Simulation summary

Cu$_{3}$PSSe$_{3}$ (Cm) by r²SCAN -> lowest optical phonon at the zone centre (negative if imaginary) 62.90 cm⁻¹
Pt$_{4}$ZrHfTi$_{2}$La$_{2}$ (C222) by HSE -> lowest optical phonon at the zone centre (negative if imaginary) 66.80 cm⁻¹
CoRb$_{3}$H$_{6}$ (Fm$\bar{3}$m) by r²SCAN -> lowest optical phonon at the zone centre (negative if imaginary) 81.90 cm⁻¹
Zr$_{4}$Mg$_{5}$ (I4/mmm) by MACE-MPA-0 (machine-learned potential) -> lowest optical phonon at the zone centre (negative if imaginary) 84.92 cm⁻¹
Ru2Pt3Ag3 (Pmm2) by SevenNet-l3i5 (machine-learned potential) -> lowest optical phonon at the zone centre (negative if imaginary) 55.51 cm⁻¹
α-NbO$_{2}$ (I4$_{1}$/a), -0.5% equibiaxial strain in (001) by GGA-PBEsol -> lowest optical phonon at the zone centre (negative if imaginary) 65.23 cm⁻¹
NiTa$_{7}$ (Im$\bar{3}$m) by PET-OMat-S (machine-learned potential) -> lowest optical phonon at the zone centre (negative if imaginary) 65.74 cm⁻¹
C6H10Cl4N4Sn (P-1) by rVV10 -> lowest optical phonon at the zone centre (negative if imaginary) -62.85 cm⁻¹
AlGaPAs (Pmm2), +2.25% equibiaxial strain in (100) by LDA -> lowest optical phonon at the zone centre (negative if imaginary) 98.72 cm⁻¹
ScWMo4 (C2/m) by PET-MAD-S 1.6 (machine-learned potential) -> lowest optical phonon at the zone centre (negative if imaginary) 115.1 cm⁻¹
Ca$_{3}$SbBrCl$_{2}$ (P4/mmm) by PET-MAD-S 1.6+D3(BJ) (machine-learned potential) -> lowest optical phonon at the zone centre (negative if imaginary) 43.35 cm⁻¹
Au2AgIn (I4/mmm) by GGA-PBEsol -> lowest optical phonon at the zone centre (negative if imaginary) 64.51 cm⁻¹
Bi$_{3}$ScSb$_{2}$Te$_{9}$ (P3m1) by SevenNet-l3i5+D3(BJ) (machine-learned potential) -> lowest optical phonon at the zone centre (negative if imaginary) 17.02 cm⁻¹
SnZnMg$_{2}$O$_{4}$ (C2/m) by GGA-PBEsol (remark: doubtful: it relaxed to a cell whose proportions differ from the given one's by over 8%) -> lowest optical phonon at the zone centre (negative if imaginary) -89.13 cm⁻¹, onset of strong absorption (10 per μm) 1.494 eV, reflectance at 589 nm 20.25 %, refractive index at 589 nm 2.522, extinction coefficient at 589 nm 0.495, refractive index at 193 nm 1.855
SnHf$_{4}$C$_{2}$As (P$\bar{6}$m2) by MACE-MPA-0 (machine-learned potential) -> lowest optical phonon at the zone centre (negative if imaginary) 59.03 cm⁻¹
YAg7O12 (Im-3) by SevenNet-l3i5 (machine-learned potential) -> lowest optical phonon at the zone centre (negative if imaginary) -99.85 cm⁻¹